First-principles data

Ge(100)-(2×1), with one SH and one H on each dimer, and every SH on the same side of the row, band of the torsion of SH bonded to Ge (one mode per cell) at the reacting site after the step S-H* + Hf(NMe2)4 → S-Hf(NMe2)3* + HNMe2, 1.3 nm² cell by r2SCAN+rVV10 (remark: not checked against measurements; the product may have lower forms) → infrared intensity (per cell, field normal to the surface) 2.6 km/mol
clean GaAs(110) with its in-plane lattice constants changed by +3.0%, neutral Si atom on Ga's site, 1.44 nm² supercell by rev-vdW-DF2//r2SCAN+rVV10 (remark: r2SCAN+rVV10 missed its lab check) → segregation energy from the sixth atomic layer to the top atomic layer (negative if favourable) -0.50 eV, segregation energy from the sixth atomic layer to the second atomic layer (negative if favourable) -0.32 eV, segregation energy from the sixth atomic layer to the fourth atomic layer (negative if favourable) -0.09 eV
In-Ga-Zn oxide (amorphous, 1:4:1 metal atomic ratio), Ga atom (bonded to 5 O at 1.86 to 2.12 Å), defect-free, melt-quenched sample 5 by HSE06 on r2SCAN geometries (remark: such values missed their lab check; a learned potential made the glass) → quadrupole coupling C_Q of ⁷¹Ga -29.9 MHz
amorphous gallium zinc oxide with an atomic Ga:Zn ratio of 1:5, Ga atom (bonded to 4 O; to 5 O without the defect; 2.38 Å from the defect) at an O vacancy (charge +2; the missing O was bonded to 1 Ga and 2 Zn; nearest metals Ga at 2.4 Å, Zn at 2.7 Å, Zn at 2.7 Å, Zn at 2.7 Å and Zn at 2.8 Å) by r2SCAN (remark: not checked against measurements; a learned potential made the glass; without the cell's charged background, about 0.2 eV higher per unit of positive charge; with the core hole its sign may differ) → initial-state Ga 1s binding-energy shift (relative to its element's mean in the defect-free film) 0.46 eV, initial-state Ga 1s binding-energy shift (relative to the same atom without the defect) 0.38 eV